Calculated properties

1. La5Pd2Ga (#69), neutral V_La defect (14-fold site), 32-atom supercell: r²SCAN average nearest-neighbor outward relaxation at the defect site -0.076 Å, largest host-atom relaxation distance 0.280 Å